Simulation summary

rev-vdW-DF2 predicts that WReS2Se2 (space group P-6m2) (+0.75% (0001) biaxial strain) has a N(E) within ~0.2 eV of E_F of 0.432 states/eV per atom, an energy relative to the unstrained structure of 1.255 meV atom⁻¹ and a mean biaxial stress (tension positive) of 1.276 GPa.

MS2 gives a two-dimensional structure of manganese(II) iodide (MnI2) (uniaxial ε = +2% along the shortest lattice translation) a net spin moment of 0.00 μB/atom.

SevenNet-0 (machine-learned potential) predicts that InAlSn4P2 (space group P-6m2) has a formation energy from the elements of 0.09 eV per atom.

GGA-PBE gives ordered InAs0.4Sb0.6 (space group R3m) a volume of 33.7 Å^3/atom.